Computed values

| Formula | Space group | System | Method | Remark | Result |
|---|---|---|---|---|---|
| perovskite SrTiO3 supercell of 8 formula units with 1 Ti replaced by Ca and 1 O removed | - | lowest-energy config. found, stress = 0, SG P1, pseudocubic a ≤ b ≤ c | PBEsol on r²SCAN+rVV10 geometries | not checked against measurements | average Born effective charge of Ca along the a axis 2.32 e; avg. Ca Born effective charge (BEC, bb component) 3.32 e; average Born effective charge of Ca along the c axis 3.33 e; average Born effective charge of O along the a axis -2.84 e; avg. O Born effective charge (BEC, bb component) -2.90 e; average Born effective charge of O along the c axis -2.88 e |
| gaseous HfCl2(OH) | - | name: dichloro(hydroxo)hafnium | ωB97M-V without VV10//ωB97X-D3(BJ) | not checked against measurements | average static electronic dipole polarizability 11.4 Å3 |
| bare TiN(100) surface | - | ordered monolayer of the phosphonic acid C12H27O3P (R-PO(OH)2 → RPO3* + H2, R = dodecyl), 3.74 molecules/nm², 1 per cell | rev-vdW-DF2 | this kind of calculation missed its lab check; such changes were mostly too negative | work function change upon coating 0.64 eV |
| surface step CHCCHCCHCHO* + O* → CHCCHCCHCO* + OH* on the (0001) face of ruthenium | - | - | r²SCAN+rVV10//rev-vdW-DF2 | the same calculation in rev-vdW-DF2 missed its lab check | activation energy relative to the separately adsorbed reactants 1.74 eV |
| the gas-phase dissociative electron attachment e⁻ + RuBr(CO)4 → Ru(CO)4⁻ + Br | - | - | ωB97M-V//ωB97X-D3(BJ) | not checked against measurements | thermochemical threshold E_th(0 K) 0.72 eV |
| 4H-SiC | - | B_Si–V_C center, 4H polytype, charge 0, spin 1/2, on the hexagonal site of C and the quasi-cubic site of Si, about Cs symmetry, nucleus: Si with 4 C at 1.88 Å, 3.04 Å from the atom with the most spin, mean of 2 alike | PBEsol on HSE06 geometries | - | net unpaired spin inside the atomic Voronoi polyhedron 0.019 electrons |
| diamond cubic Si | - | As_Si–V_Si center, total spin moment of 1 μB in the 0 charge state and 0 μB in the -1 charge state | DD-r²SCAN | the spin is unsure; a lower electronic state was found; such values missed their lab check | vertical absorption energy for exciting an electron from the defect at charge -1 to the conduction band 0.62 eV; vertical emission energy for radiative hole capture at charge state -1 0.53 eV; vertical valence-band-to-defect transition energy, initial charge 0 1.11 eV |
| fivefold-coordinated site on the α-AlF3 (01-12) surface | - | ligand transfer F* + SiHCl(CH3)2 → Cl* + SiHF(CH3)2, which hands Cl to a top Al atom (originally bonded to 5 F), 1.92 nm² surface cell | r²SCAN+rVV10 | not checked against measurements | adsorption energy of the unreacted molecule (negative = exothermic) -1.11 eV; ΔE from separated reactants to adsorbed products, prior to desorption -0.95 eV |
| N vacancy close to the interface between SiO2 and the underlying Si3N4 | - | z = 3.6 Å into a-Si3N4 (z = 0 at interface 2), bonding neighbors: 3 Si | HISS | one site in one model; the glass itself may hold the carrier; the same calculation in HSE06 missed its lab check | trap energy E_T − E_V for the -1/-2 transition, with respect to the a-Si3N4 valence band 4.40 eV |
| beta-Si3N4 | P63/m, No. 176 | Ge_Si–H_i center, charge -1, Cs symmetry, local vibrational mode: the highest of 2, mainly a stretch of N-H | PBEsol at r²SCAN's lattice | - | mode frequency (harmonic) 3373 1/cm |
| chlorine incorporated in place of oxygen in an amorphous oxide of In, Ga and Zn in the atomic ratio 1:2:1 | - | O site, host distances d(O–Ga) = 1.84, 1.93 Å, d(O–In) = 2.10 Å, d(O–Zn) = 2.30 Å, E_F = E_CBM, μ = ½E(Cl2) and ½E(O2) | DD-PBE0 | a learned potential made the glass; not checked against measurements; one site in one model; the ion has left its site, so it's more like an interstitial near a neutral vacancy; includes a lasting rearrangement of the glass | E_form, charge state -1 2.77 eV |
| ferroelectric orthorhombic HfO2 | - | Si_Hf defect, lowest-energy configuration for each charge state | r2SCAN | the supercell may bias an open shell's anisotropy; not checked against measurements | lowest diagonal component of the elastic dipole tensor in its principal axes, for charge state -1 and a Fermi level at the valence band edge (positive if it swells the crystal) 2.3 eV; intermediate principal double-force moment of the defect (elastic dipole, positive = expansive), charge -1, Fermi level at the top of the valence band 4.1 eV; elastic dipole tensor, max. principal value (q = -1, E_F at VBM, > 0 for expansion) 6.6 eV |
| a-SiO2 (4.1 OH/nm²) | - | dichlorobis(cyclopentadienyl)hafnium adsorbed on a full inhibitor layer of (dimethylamino)trimethylsilane (bound by SiMe3(NMe2) + H* → SiC3H9* + C2H7N; 2.8 per nm²), 1.45 nm² supercell | ωB97M-V//r²SCAN+rVV10 | not checked against measurements; one patch of a glass that a learned potential made; the slab has a lower form | energy change on adsorption of the intact molecule (negative if bound) -0.76 eV |
| sapphire (Al2O3) | - | Sn_Al defect, charge state -1 | r²SCAN + T-matrix | not checked against measurements; the defect's scattering is probably a little low; a weak resonance can come from the cell's size | phonon frequency at the scattering resonance 3.5 THz |
| CO2 adsorbed on Si-terminated t-MoSi2(112) | - | - | RPBE//rev-vdW-DF2 | the same calculation in rev-vdW-DF2 missed its lab check | E_ads (negative if bound) -0.12 eV; formation energy relative to H2O(g), CH4(g) and H2(g) 1.90 eV |
| NiSi | Pnma, No. 62 | (111)-oriented surface, outer planes as cut: Ni/Si/Si/Ni at depths of 0.0/0.1/0.2/0.3 Å, axes: 5.2 × 3.4 × 5.6 Å | optB88-vdW//rev-vdW-DF2 | not checked against measurements | γ_surf 1.93 J m⁻² |